{"formula": "B4N2AsP", "sg": "No. 1", "xc": "revPBE+D3(BJ)", "remark": "doubtful: it includes the strain energy of another functional's geometry", "energy of mixing from B2NP and B2NAs in the Cm structure [meV/atom]": 6.905}